Relaxed structures from a DFT study of Cd on Ga's site at the threading edge (a-type) dislocation in GaN (P63mc)

They can include metastable forms and reference structures, such as a clean host or a free molecule. Learned potentials proposed many of the starting structures, and made any amorphous part.

The defect in the dipole's cell (CdGa339N340, net moment 1 μB), relaxed in r2SCAN:
680
Lattice="27.1075 0 -0.0001 1.6682 27.6389 -0.0003 0 0 10.3674" pbc="T T T"
Ga 19.462 0.139 0.014
Ga 22.828 0.189 0.008
Ga 16.076 0.297 0.014
Ga 26.244 0.383 0.004
Ga 12.674 0.515 0.007
Ga 2.541 0.567 0.003
Ga 5.93 0.712 0.003
Ga 9.287 0.695 0.004
Ga 17.834 2.921 0.002
Ga 21.14 2.881 0.002
Ga 24.465 2.954 -0.001
Ga 0.737 3.116 -0.001
Ga 14.482 3.074 0.002
Ga 4.156 3.312 0
Ga 11.075 3.291 0.001
Ga 7.618 3.471 0.002
Ga 13.74 17.219 -0.001
Ga 10.703 17.36 -0.001
Ga 15.37 19.95 0.003
Ga 12.302 20.095 0.003
Ga 6.063 20.153 0
Ga 9.191 20.165 0.001
Ga 17.312 22.601 0.013
Ga 14.07 22.782 0.005
Ga 4.394 22.854 -0.001
Ga 7.622 22.913 0.001
Ga 10.845 22.889 0.003
Ga 22.895 25.013 0.008
Ga 19.292 25.127 0.017
Ga 26.342 25.283 0.005
Ga 15.907 25.383 0.011
Ga 2.617 25.472 0.002
Ga 5.956 25.604 0.001
Ga 9.26 25.639 0.003
Ga 12.565 25.562 0.005
N 21.109 19.829 1.781
N 18.035 8.442 1.946
N 21.157 8.394 1.945
N 24.286 8.434 1.944
N 14.944 8.572 1.945
N 27.394 8.564 1.943
N 3.322 8.774 1.934
N 11.922 8.78 1.936
N 6.144 9.172 1.885
N 9.103 9.174 1.886
N 19.637 11.211 1.934
N 22.692 11.202 1.933
N 16.605 11.331 1.937
N 25.733 11.309 1.935
N 1.634 11.501 1.933
N 13.609 11.524 1.936
N 4.57 11.799 1.919
N 10.677 11.808 1.921
N 7.624 11.924 1.915
N 21.169 13.988 1.918
N 18.167 14.09 1.926
N 24.17 14.066 1.924
N 27.171 14.236 1.929
N 15.179 14.278 1.934
N 3.037 14.486 1.93
N 12.209 14.508 1.933
N 6.083 14.633 1.929
N 9.166 14.639 1.93
N 19.707 16.838 1.902
N 22.622 16.846 1.907
N 16.728 17.022 1.929
N 25.62 16.96 1.918
N 1.493 17.2 1.933
N 13.749 17.239 1.94
N 4.54 17.356 1.936
N 7.625 17.414 1.938
N 10.708 17.374 1.939
N 18.3 19.724 1.923
N 24.029 19.663 1.896
N 26.984 19.907 1.933
N 15.356 19.962 1.943
N 2.946 20.067 1.94
N 12.297 20.103 1.946
N 6.061 20.156 1.944
N 9.188 20.169 1.946
N 20.804 21.384 1.919
N 25.044 22.533 1.94
N 28.277 22.713 1.948
N 19.196 25.128 1.943
N 23.06 25.055 1.932
N 19.47 0.101 1.985
N 22.847 0.184 1.976
N 16.069 0.277 1.977
N 26.252 0.355 1.966
N 2.543 0.536 1.966
N 12.673 0.485 1.971
N 5.931 0.692 1.971
N 9.286 0.675 1.973
N 17.836 2.9 1.968
N 21.139 2.864 1.966
N 24.47 2.938 1.964
N 0.741 3.089 1.963
N 14.48 3.051 1.968
N 4.157 3.28 1.968
N 11.074 3.26 1.971
N 7.618 3.462 1.983
N 19.525 5.623 1.957
N 22.772 5.625 1.957
N 16.269 5.7 1.96
N 26.049 5.711 1.957
N 2.272 5.871 1.961
N 12.959 5.862 1.964
N 5.694 6.139 1.972
N 9.547 6.136 1.974
N 17.356 22.566 1.976
N 4.397 22.843 1.952
N 14.078 22.77 1.962
N 7.623 22.904 1.955
N 10.846 22.881 1.957
N 26.382 25.262 1.968
N 2.628 25.446 1.961
N 15.89 25.351 1.973
N 12.56 25.542 1.967
N 5.957 25.584 1.962
N 9.259 25.622 1.964
Ga 19.717 18.65 2.524
Ga 22.567 18.673 2.541
Cd 21.13 24.119 2.546
Ga 19.48 1.972 2.595
Ga 22.817 2.028 2.597
Ga 16.126 2.118 2.598
Ga 26.192 2.186 2.595
Ga 12.736 2.326 2.599
Ga 2.487 2.37 2.597
Ga 5.914 2.547 2.6
Ga 9.315 2.532 2.601
Ga 17.88 4.749 2.592
Ga 21.146 4.712 2.592
Ga 24.429 4.778 2.591
Ga 0.645 4.92 2.592
Ga 14.575 4.889 2.593
Ga 4.04 5.111 2.597
Ga 11.194 5.096 2.598
Ga 7.621 5.322 2.636
Ga 16.443 7.541 2.591
Ga 19.58 7.466 2.59
Ga 22.733 7.468 2.59
Ga 25.885 7.548 2.59
Ga 1.893 7.691 2.591
Ga 13.343 7.686 2.593
Ga 4.917 7.896 2.592
Ga 10.33 7.895 2.593
Ga 21.161 10.23 2.586
Ga 18.084 10.28 2.588
Ga 24.245 10.271 2.586
Ga 15.042 10.415 2.589
Ga 27.301 10.403 2.587
Ga 3.205 10.61 2.585
Ga 12.043 10.619 2.586
Ga 6.125 10.959 2.584
Ga 9.125 10.962 2.585
Ga 19.639 13.039 2.579
Ga 22.691 13.027 2.579
Ga 25.724 13.144 2.58
Ga 16.617 13.168 2.583
Ga 1.625 13.337 2.583
Ga 13.624 13.364 2.586
Ga 4.597 13.607 2.587
Ga 10.655 13.618 2.588
Ga 7.627 13.719 2.587
Ga 21.164 15.798 2.569
Ga 18.158 15.916 2.57
Ga 24.169 15.893 2.567
Ga 15.177 16.113 2.585
Ga 27.18 16.066 2.58
Ga 3.059 16.309 2.586
Ga 12.193 16.333 2.59
Ga 6.097 16.448 2.589
Ga 9.158 16.455 2.59
Ga 16.768 18.847 2.596
Ga 25.587 18.769 2.581
Ga 1.461 19.031 2.585
Ga 13.786 19.073 2.593
Ga 4.527 19.182 2.589
Ga 7.628 19.239 2.59
Ga 10.726 19.202 2.592
Ga 18.87 21.454 2.576
Ga 26.749 21.723 2.588
Ga 15.644 21.777 2.588
Ga 2.822 21.893 2.587
Ga 12.429 21.931 2.591
Ga 6.025 21.986 2.589
Ga 9.227 22 2.591
Ga 24.741 24.347 2.605
Ga 17.523 24.405 2.604
Ga 28.105 24.536 2.593
Ga 14.183 24.604 2.596
Ga 4.324 24.675 2.591
Ga 7.616 24.74 2.592
Ga 10.891 24.718 2.594
Ga 19.389 26.947 2.593
Ga 22.854 26.877 2.599
Ga 26.261 27.092 2.595
Ga 15.993 27.19 2.597
Ga 2.553 27.276 2.594
Ga 5.934 27.425 2.594
Ga 12.611 27.385 2.596
Ga 9.272 27.468 2.595
Ga 7.624 8.442 2.714
Ga 23.775 21.357 2.698
N 22.655 18.509 4.445
N 24.426 4.79 4.55
N 16.45 7.537 4.537
N 19.582 7.464 4.538
N 22.733 7.467 4.537
N 25.878 7.544 4.535
N 1.876 7.68 4.53
N 13.363 7.674 4.532
N 4.883 7.87 4.519
N 10.365 7.869 4.521
N 7.625 8.151 4.507
N 21.161 10.217 4.528
N 18.079 10.264 4.53
N 24.25 10.256 4.528
N 15.035 10.394 4.53
N 27.311 10.38 4.527
N 3.216 10.589 4.524
N 12.036 10.6 4.526
N 6.141 10.917 4.501
N 9.112 10.92 4.502
N 19.63 13.014 4.517
N 22.698 13.002 4.516
N 16.599 13.142 4.523
N 25.749 13.108 4.518
N 1.647 13.314 4.524
N 13.61 13.345 4.528
N 4.616 13.583 4.518
N 10.641 13.594 4.52
N 7.629 13.698 4.515
N 21.162 15.754 4.497
N 24.216 15.825 4.496
N 18.137 15.879 4.505
N 27.203 16.041 4.519
N 15.172 16.101 4.528
N 3.076 16.29 4.525
N 12.184 16.314 4.529
N 6.104 16.433 4.526
N 9.155 16.44 4.527
N 19.721 18.588 4.455
N 25.592 18.749 4.51
N 16.811 18.856 4.535
N 1.464 19.016 4.529
N 13.798 19.058 4.538
N 4.53 19.173 4.533
N 7.63 19.232 4.535
N 10.729 19.191 4.537
N 23.552 21.386 4.535
N 18.897 21.566 4.549
N 26.703 21.725 4.544
N 15.646 21.784 4.549
N 2.81 21.897 4.544
N 12.431 21.932 4.549
N 6.022 21.99 4.545
N 9.227 22.002 4.546
N 19.48 2.007 4.561
N 22.812 2.038 4.562
N 16.124 2.15 4.561
N 26.189 2.212 4.556
N 2.486 2.401 4.559
N 12.734 2.357 4.563
N 5.915 2.569 4.569
N 9.313 2.554 4.571
N 21.149 4.726 4.551
N 17.881 4.766 4.552
N 0.638 4.94 4.55
N 14.58 4.909 4.553
N 4.035 5.137 4.559
N 11.198 5.121 4.561
N 7.62 5.332 4.594
N 24.665 24.346 4.58
N 17.551 24.439 4.58
N 14.193 24.622 4.561
N 28.08 24.551 4.557
N 4.317 24.692 4.553
N 10.893 24.731 4.556
N 7.615 24.754 4.553
N 22.812 26.882 4.582
N 19.398 27.012 4.567
N 26.248 27.114 4.561
N 15.992 27.227 4.563
N 2.548 27.304 4.557
N 5.934 27.449 4.559
N 12.609 27.409 4.563
N 9.272 27.487 4.561
N 21.012 24.186 4.746
Ga 19.463 0.15 5.187
Ga 22.823 0.182 5.189
Ga 16.07 0.309 5.191
Ga 26.242 0.38 5.188
Ga 12.674 0.517 5.19
Ga 2.54 0.566 5.187
Ga 5.93 0.712 5.187
Ga 9.287 0.695 5.188
Ga 17.834 2.924 5.185
Ga 21.141 2.883 5.184
Ga 24.465 2.952 5.184
Ga 0.736 3.115 5.184
Ga 14.48 3.078 5.185
Ga 4.156 3.312 5.183
Ga 11.075 3.291 5.185
Ga 7.617 3.471 5.186
Ga 19.527 5.629 5.18
Ga 22.772 5.633 5.179
Ga 16.273 5.708 5.179
Ga 26.044 5.718 5.177
Ga 2.264 5.881 5.173
Ga 12.966 5.872 5.174
Ga 5.696 6.165 5.17
Ga 9.545 6.163 5.17
Ga 18.036 8.43 5.179
Ga 21.157 8.385 5.178
Ga 24.286 8.423 5.178
Ga 27.392 8.546 5.178
Ga 14.948 8.556 5.18
Ga 3.315 8.752 5.178
Ga 11.931 8.759 5.18
Ga 6.177 9.117 5.157
Ga 9.073 9.118 5.157
Ga 19.631 11.189 5.176
Ga 22.696 11.178 5.175
Ga 16.594 11.308 5.178
Ga 25.747 11.279 5.175
Ga 1.647 11.477 5.176
Ga 13.6 11.503 5.178
Ga 4.592 11.77 5.173
Ga 10.658 11.78 5.174
Ga 7.626 11.899 5.171
Ga 21.166 13.946 5.171
Ga 24.198 14.01 5.17
Ga 18.149 14.054 5.173
Ga 27.193 14.209 5.173
Ga 15.167 14.259 5.178
Ga 3.059 14.463 5.176
Ga 12.192 14.486 5.179
Ga 6.093 14.616 5.177
Ga 9.161 14.623 5.178
Ga 22.677 16.706 5.153
Ga 19.679 16.762 5.16
Ga 25.641 16.931 5.17
Ga 16.729 17.015 5.181
Ga 1.512 17.18 5.176
Ga 13.741 17.22 5.183
Ga 4.551 17.343 5.18
Ga 7.628 17.403 5.181
Ga 10.704 17.36 5.183
Ga 24.021 19.649 5.15
Ga 18.387 19.756 5.188
Ga 26.982 19.895 5.175
Ga 15.378 19.953 5.192
Ga 2.946 20.061 5.181
Ga 12.306 20.095 5.188
Ga 6.063 20.153 5.183
Ga 9.192 20.165 5.185
Ga 24.959 22.514 5.17
Ga 17.313 22.61 5.199
Ga 28.253 22.72 5.178
Ga 14.077 22.783 5.189
Ga 4.391 22.854 5.183
Ga 7.622 22.913 5.184
Ga 10.848 22.889 5.186
Ga 22.811 25.002 5.246
Ga 19.32 25.187 5.238
Ga 26.325 25.28 5.194
Ga 15.912 25.389 5.197
Ga 2.612 25.471 5.187
Ga 5.955 25.604 5.186
Ga 9.261 25.638 5.187
Ga 12.567 25.562 5.19
Ga 21.217 19.274 5.327
Ga 20.433 22.497 5.386
N 2.539 0.533 7.149
N 21.14 2.866 7.15
N 24.462 2.926 7.149
N 0.737 3.083 7.147
N 19.525 5.622 7.141
N 22.772 5.624 7.14
N 16.268 5.701 7.144
N 26.047 5.705 7.141
N 2.271 5.867 7.144
N 12.957 5.864 7.147
N 18.034 8.439 7.129
N 21.157 8.39 7.128
N 24.287 8.429 7.128
N 14.942 8.571 7.129
N 27.396 8.556 7.126
N 3.322 8.771 7.118
N 11.922 8.782 7.12
N 6.145 9.171 7.069
N 9.103 9.175 7.069
N 19.635 11.202 7.117
N 22.694 11.189 7.116
N 16.601 11.326 7.12
N 25.741 11.292 7.117
N 1.637 11.496 7.117
N 13.609 11.526 7.12
N 4.571 11.798 7.103
N 10.677 11.809 7.104
N 7.625 11.924 7.098
N 21.168 13.961 7.102
N 24.191 14.02 7.104
N 18.159 14.073 7.109
N 27.179 14.226 7.113
N 15.181 14.283 7.119
N 3.041 14.485 7.114
N 12.209 14.509 7.117
N 6.085 14.633 7.113
N 9.167 14.64 7.114
N 22.678 16.717 7.074
N 19.687 16.787 7.084
N 25.635 16.936 7.105
N 16.739 17.036 7.117
N 1.501 17.199 7.116
N 13.751 17.241 7.123
N 4.544 17.356 7.12
N 7.627 17.414 7.122
N 10.71 17.374 7.123
N 21.226 19.509 7.114
N 24.061 19.6 7.068
N 18.358 19.779 7.107
N 26.999 19.905 7.116
N 15.363 19.971 7.128
N 2.952 20.069 7.123
N 12.301 20.104 7.13
N 6.063 20.157 7.127
N 9.19 20.169 7.13
N 25.016 22.509 7.121
N 17.294 22.591 7.146
N 28.269 22.711 7.131
N 4.394 22.844 7.135
N 14.063 22.776 7.142
N 7.621 22.905 7.138
N 10.841 22.882 7.14
N 2.613 25.442 7.145
N 5.954 25.583 7.146
N 9.258 25.622 7.148
N 19.46 0.13 7.159
N 22.818 0.153 7.159
N 16.067 0.288 7.158
N 26.24 0.343 7.151
N 12.672 0.489 7.155
N 5.929 0.691 7.155
N 9.285 0.676 7.157
N 17.834 2.906 7.152
N 14.477 3.055 7.151
N 4.156 3.277 7.152
N 11.073 3.261 7.155
N 7.617 3.461 7.167
N 5.694 6.137 7.156
N 9.546 6.137 7.157
N 20.505 22.387 7.219
N 22.818 24.965 7.225
N 19.3 25.164 7.21
N 26.329 25.244 7.154
N 15.903 25.367 7.155
N 12.563 25.545 7.151
Ga 21.165 15.773 7.747
Ga 22.654 18.511 7.747
Ga 19.722 18.61 7.746
Ga 19.48 1.986 7.782
Ga 22.807 2.011 7.778
Ga 16.122 2.126 7.782
Ga 26.187 2.178 7.778
Ga 12.734 2.328 7.783
Ga 2.485 2.368 7.78
Ga 5.913 2.546 7.784
Ga 9.314 2.533 7.785
Ga 21.147 4.712 7.776
Ga 17.879 4.752 7.776
Ga 24.426 4.77 7.775
Ga 0.644 4.915 7.775
Ga 14.573 4.892 7.777
Ga 4.04 5.109 7.781
Ga 11.193 5.096 7.782
Ga 7.62 5.322 7.82
Ga 16.441 7.541 7.775
Ga 19.579 7.465 7.774
Ga 22.734 7.465 7.773
Ga 25.885 7.543 7.774
Ga 1.895 7.687 7.775
Ga 13.342 7.686 7.777
Ga 4.918 7.894 7.775
Ga 10.33 7.896 7.776
Ga 21.161 10.225 7.77
Ga 18.082 10.276 7.772
Ga 24.247 10.264 7.77
Ga 15.04 10.413 7.773
Ga 27.307 10.393 7.771
Ga 3.208 10.607 7.769
Ga 12.043 10.621 7.77
Ga 6.127 10.959 7.768
Ga 9.126 10.962 7.769
Ga 19.635 13.028 7.764
Ga 22.695 13.013 7.763
Ga 25.74 13.12 7.766
Ga 16.611 13.161 7.768
Ga 1.633 13.332 7.767
Ga 13.625 13.368 7.769
Ga 4.6 13.606 7.77
Ga 10.656 13.618 7.772
Ga 7.628 13.719 7.771
Ga 24.206 15.831 7.762
Ga 18.15 15.897 7.761
Ga 15.182 16.124 7.769
Ga 27.197 16.054 7.764
Ga 3.065 16.308 7.77
Ga 12.195 16.334 7.774
Ga 6.099 16.448 7.773
Ga 9.16 16.456 7.774
Ga 25.619 18.747 7.764
Ga 16.802 18.879 7.766
Ga 1.472 19.03 7.77
Ga 13.795 19.075 7.776
Ga 4.531 19.183 7.772
Ga 7.63 19.24 7.774
Ga 10.729 19.202 7.775
Ga 18.862 21.562 7.783
Ga 26.743 21.72 7.769
Ga 15.627 21.792 7.777
Ga 2.819 21.894 7.77
Ga 12.423 21.933 7.775
Ga 6.023 21.987 7.772
Ga 9.224 22 7.774
Ga 20.969 24.119 7.849
Ga 24.669 24.311 7.783
Ga 17.536 24.413 7.781
Ga 28.083 24.531 7.774
Ga 14.189 24.608 7.778
Ga 4.318 24.675 7.774
Ga 7.614 24.741 7.775
Ga 10.892 24.718 7.777
Ga 22.803 26.869 7.785
Ga 19.392 26.998 7.796
Ga 26.243 27.077 7.78
Ga 15.993 27.199 7.784
Ga 2.547 27.272 7.778
Ga 5.932 27.424 7.778
Ga 12.611 27.387 7.781
Ga 9.272 27.468 7.779
Ga 7.625 8.442 7.897
Ga 23.787 21.279 7.869
N 19.48 2 9.75
N 22.812 2.038 9.742
N 16.126 2.141 9.746
N 26.19 2.214 9.739
N 2.486 2.402 9.743
N 12.734 2.356 9.747
N 21.148 4.724 9.735
N 17.882 4.763 9.736
N 24.426 4.79 9.733
N 0.638 4.941 9.733
N 14.581 4.907 9.737
N 4.035 5.138 9.743
N 11.198 5.12 9.745
N 16.45 7.535 9.721
N 19.582 7.463 9.722
N 22.732 7.466 9.721
N 25.878 7.544 9.719
N 1.876 7.681 9.714
N 13.363 7.673 9.716
N 4.883 7.87 9.703
N 10.366 7.868 9.704
N 7.625 8.151 9.69
N 21.161 10.217 9.713
N 18.079 10.264 9.714
N 24.25 10.255 9.712
N 15.036 10.394 9.715
N 27.311 10.381 9.712
N 3.216 10.589 9.708
N 12.036 10.599 9.71
N 6.141 10.917 9.685
N 9.112 10.919 9.686
N 19.63 13.013 9.703
N 22.698 13.002 9.701
N 16.6 13.141 9.709
N 25.747 13.11 9.706
N 1.647 13.313 9.708
N 13.609 13.343 9.711
N 4.616 13.583 9.702
N 10.64 13.593 9.704
N 7.628 13.698 9.699
N 21.165 15.754 9.681
N 24.204 15.831 9.698
N 18.144 15.88 9.699
N 27.204 16.04 9.704
N 15.168 16.096 9.71
N 3.076 16.289 9.709
N 12.183 16.313 9.713
N 6.104 16.433 9.709
N 9.155 16.44 9.711
N 22.663 18.507 9.664
N 19.708 18.576 9.665
N 25.603 18.747 9.697
N 16.789 18.844 9.704
N 1.47 19.015 9.713
N 13.79 19.055 9.721
N 4.532 19.172 9.717
N 7.629 19.231 9.719
N 10.726 19.19 9.72
N 23.599 21.379 9.704
N 18.808 21.54 9.743
N 26.718 21.724 9.726
N 15.627 21.783 9.742
N 2.815 21.896 9.726
N 12.424 21.932 9.733
N 6.023 21.99 9.728
N 9.225 22.002 9.73
N 24.698 24.336 9.735
N 17.525 24.424 9.742
N 14.187 24.622 9.743
N 28.086 24.552 9.736
N 4.319 24.693 9.736
N 10.891 24.731 9.739
N 7.615 24.755 9.737
N 26.25 27.116 9.744
N 2.549 27.305 9.74
N 5.934 27.449 9.743
N 12.609 27.41 9.747
N 9.272 27.488 9.745
N 5.915 2.57 9.753
N 9.313 2.554 9.754
N 7.62 5.333 9.778
N 22.813 26.892 9.752
N 19.407 26.992 9.761
N 15.993 27.224 9.75
N 21.015 24.066 9.874
Ga 21.22 19.585 10.213
Ga 6.177 9.117 10.341
Ga 9.073 9.118 10.341
Ga 22.656 16.735 10.349
Ga 19.695 16.785 10.338
Ga 24.032 19.64 10.34
Ga 20.658 22.128 10.337
Ga 19.527 5.628 10.364
Ga 22.771 5.632 10.363
Ga 16.274 5.707 10.363
Ga 26.044 5.719 10.361
Ga 2.264 5.882 10.357
Ga 12.967 5.87 10.358
Ga 5.696 6.165 10.354
Ga 9.545 6.162 10.354
Ga 18.036 8.43 10.363
Ga 21.157 8.385 10.362
Ga 24.286 8.424 10.362
Ga 27.391 8.546 10.363
Ga 14.948 8.555 10.365
Ga 3.315 8.752 10.362
Ga 11.932 8.758 10.363
Ga 19.632 11.19 10.36
Ga 22.696 11.179 10.359
Ga 16.595 11.308 10.362
Ga 25.746 11.281 10.361
Ga 1.646 11.477 10.36
Ga 13.6 11.501 10.361
Ga 4.592 11.77 10.357
Ga 10.658 11.779 10.358
Ga 7.626 11.899 10.355
Ga 21.166 13.951 10.35
Ga 24.193 14.016 10.356
Ga 18.151 14.058 10.356
Ga 27.192 14.209 10.358
Ga 15.166 14.257 10.36
Ga 3.059 14.462 10.36
Ga 12.192 14.485 10.363
Ga 6.093 14.616 10.361
Ga 9.16 14.623 10.362
Ga 25.64 16.93 10.351
Ga 16.727 17.01 10.356
Ga 1.512 17.179 10.361
Ga 4.551 17.342 10.364
Ga 7.628 17.403 10.365
Ga 18.358 19.736 10.357
Ga 26.99 19.895 10.359
Ga 2.949 20.061 10.366
Ga 24.987 22.514 10.353
Ga 28.262 22.721 10.362
